Simulation summary

PET-OMAD-S (machine-learned potential) gives Ga2B2N3P [R3m, no. 160] a Hill-averaged shear modulus GH of 72.30 GPa, a Young's modulus (Voigt–Reuss–Hill average) of 193.0 GPa, a stiffness matrix element C11 of 257.0 GPa, a stiffness matrix element C12 of 190.4 GPa, a stiffness matrix element C13 of 93.59 GPa and a stiffness matrix element C33 of 503.7 GPa. PET-OMat-S (machine-learned potential) gives palladium iron telluride (PdFe2Te4) [C2/m, no. 12] a Hill-averaged shear modulus GH of 19.95 GPa, a Young's modulus (Voigt–Reuss–Hill average) of 53.08 GPa, a νH of 0.331, a polycrystalline longitudinal sound velocity of 3.166 km/s, a shear sound speed (polycrystalline) of 1.592 km/s and a Debye temperature from elastic constants of 189.8 K. PBEsol predicts that potassium strontium oxide (K2SrO2) [P-3m1, no. 164] has a Hill-averaged shear modulus GH of 6.80 GPa, a Young's modulus (Voigt–Reuss–Hill average) of 16.54 GPa, a stiffness matrix element C11 of 61.81 GPa, a stiffness matrix element C12 of 14.32 GPa and a stiffness matrix element C13 of 2.54 GPa. MACE-MPA-0 (machine-learned potential) gives potassium indium arsenide (KInAs) [C2/m, no. 12] (with the lattice vectors of RbInAs) a Hill-averaged shear modulus GH of 6.24 GPa, a Young's modulus (Voigt–Reuss–Hill average) of 16.78 GPa, a νH of 0.344, a polycrystalline longitudinal sound velocity of 2.662 km/s, a shear sound speed (polycrystalline) of 1.297 km/s and a Debye temperature from elastic constants of 133.7 K.